reduced-density amorphous InGaZnO4 (ρ = 4.75 g cm⁻³), Ga atom (with a share of the trapped electrons; neighbours O at 1.77, 1.83 and 1.84 Å; nearest metal Zn at 2.75 Å; 1.71 Å from the defect) at an O vacancy (charge 0; the missing O was bonded to 1 In, 1 Ga and 1 Zn; nearest metals In at 1.6 Å, Ga at 1.7 Å, Zn at 1.8 Å, In at 3.7 Å and Zn at 4.0 Å) by r2SCAN ΔSCF (remark: not checked against measurements; a learned potential made the glass) -> gallium 2p core-level binding energy minus its mean value in the film without defects -0.34 eV